- Mn2Co2NiIrAl2 (space group P-4m2): r2SCAN elastic constant (C11) 367 GPa, elastic constant (C12) 58.4 GPa, elastic constant (C13) 147 GPa, elastic constant (C33) 284 GPa, elastic constant (C44) 151 GPa, elastic constant (C66) 65.6 GPa
- orthorhombic Rb₃OsH₇ (space group No. 42): r2SCAN electron density of states mass 1.2 m_e, effective density of conduction states at 300 K 3.2e+19 per cm³, distance to the next conduction band 0.18 eV, hole mass 24 m_e, hole density of states mass 30 m_e, effective density of valence states at 300 K 4.1e+21 per cm³
- monoclinic CsRbMgPb (space group No. 11): r2SCAN electrons per atom (filled shells, Cs 5p) 6.0, band centre from the valence band top (filled shells, Cs 5p) -10.09 eV, electrons per atom (filled shells, Rb 4p) 6.0, band centre from the valence band top (filled shells, Rb 4p) -12.60 eV, electrons per atom (filled shells, Pb 6s) 1.8, band centre from the valence band top (filled shells, Pb 6s) -7.77 eV
- TmHg3 (space group P63/mmc): r2SCAN states at Fermi level with spin-orbit coupling 0.47 per eV per atom
- monoclinic MnPdVSe₄ (space group No. 8): r2SCAN log moment slope with log volume 0.42, hydrostatic bulk modulus 58.6 GPa
- cubic Cs₂BiPaO₆ (space group No. 225): r2SCAN highest NQR line (O) 2.09 MHz
- orthorhombic Ba₂BiAlS₅ (space group No. 36): r2SCAN shifted to the HSE06 gap + SOC refractive index at 589 nm (along a) 2.83, refractive index at 589 nm (along b) 2.70, refractive index at 589 nm (along c) 2.69
- tetragonal ZrCr₂ (space group No. 141): r2SCAN field gradient Vzz (Zr) 2.27 ×10²¹ V/m², field gradient's asymmetry (Zr) 0.00, quadrupole coupling size (Zr) 9.66 MHz, highest NQR line (Zr) 2.90 MHz, field gradient Vzz (Cr) -2.53 ×10²¹ V/m², field gradient's asymmetry (Cr) 0.76